{"compound": "Ga1 Hf1 Ni1", "space_group": "I4mm", "method": "PBEsol", "density of states N(E) averaged over approximately E_F ± 0.2 eV [states/eV per atom]": 0.779, "average Fermi velocity [10⁵ m/s]": 3.795, "polycrystalline shear modulus in the Voigt-Reuss-Hill approximation [GPa]": 55.90, "Young's modulus E in the Hill approximation [GPa]": 149.1, "single-crystal elastic constant C11 [GPa]": 186.3, "single-crystal elastic constant C12 [GPa]": 135.2}
{"compound": "Al1 Ga1 N4 Sc2", "space_group": "C2/m", "method": "r2SCAN", "remark": "without LO-TO splitting", "highest-frequency Γ mode without LO–TO splitting [cm^-1]": 681}